DFT-r2SCAN gives SnCd4S3Te2 in I4mm a lattice constant a of 4.162 Å, a c of 28.51 Å, a mass density of 6.187 g/cm3, an average distance from each atom to its closest neighbor of 2.672 Å, a minimum first-shell distance around Te of 2.949 Å and a longest center-to-vertex distance in the Te coordination polyhedron of 2.960 Å.